Calculated properties

1. YAg2 [I4/mmm], r2SCAN structure: r²SCAN with spin–orbit coupling product of bulk resistivity and electron mean free path for current along a, with constant mean free path 16.1 ×10⁻¹⁶ Ω m², product of bulk resistivity and electron mean free path for current along c, with constant mean free path 17.7 ×10⁻¹⁶ Ω m², resistivity times electron mean free path (same λ for all states, from the directional mean of the conductivity) 16.6 ×10⁻¹⁶ Ω m²
2. clean Cu(100), reaction MoF6 → MoF5* + F*, 1.01 nm² periodic slab model: r²SCAN+rVV10 transition-state Bader charge of the reacting Mo atom 2.35 e, transition-state Bader charge of the reacting F atom -0.71 e